First-principles data

Formula	Symmetry	Functional	Result
UBe2C2	P-3m1	r2SCAN meta-GGA	maximum local magnetic moment 1.47 Bohr magnetons; magnetization 0.00 T; magnitude of the spin polarisation of the Fermi-level density of states 0.0 %; lowest energy among non-FM spin configurations, referenced to FM -6 meV per magnetic atom
Na2CuMnF6	P21/c	r2SCAN+U	maximum local magnetic moment 4.09 Bohr magnetons; magnetization 0.39 T; lowest energy among non-FM spin configurations, referenced to FM -79 meV per magnetic atom
Ba2S6Sb2Sn	P-3	r2SCAN meta-GGA	magnetization M 0.00 μB per atom
CsLiWO4	I-4	r2SCAN+rVV10	magnetization M 0.00 μB per atom
spinel CdIn2Se4	-	r2SCAN+rVV10	shear modulus 19 GPa; Young modulus 51 GPa
Mn2Pt3Sb3Ti	Cc	r2SCAN meta-GGA	E_form -0.72 eV atom⁻¹
Tl3TaS4	Pmn21	DFT (PBE)	magnetization M 0.00 μB per atom
Cl3HO3S2	P1	r2SCAN+rVV10	calculated Eg^dir 2.76 eV
Cs2F6KNi	Fm-3m	r2SCAN meta-GGA	mean atomic volume 17.7 Å³ per atom
spinel FeLu2S4	-	r2SCAN meta-GGA	maximum local magnetic moment 3.39 Bohr magnetons; magnetization 0.00 T; lowest energy among non-FM spin configurations, referenced to FM -9 meV per magnetic atom
K3Li3P2	R-3m	HSE06 hybrid DFT	calculated energy band gap 1.91 eV
BeB2O4	C2/c	HSE06 hybrid DFT	calculated energy band gap 8.59 eV
Mg3O14P2Pb3Te	P321	r2SCAN+rVV10	magnetization M 0.00 μB per atom
Sc2S3-type Lu2Se3	-	HSE06 hybrid DFT	calculated energy band gap 1.97 eV
half-Heusler NbRuSb	F-43m	r2SCAN meta-GGA	ρ_calc 8.96 g/cm³; energy above the convex hull of competing phases -218 meV/atom; E_coh 5.62 eV atom⁻¹
Cl7NaNiTi	P-1	DFT (PBE)	mean atomic volume 31.8 Å³ per atom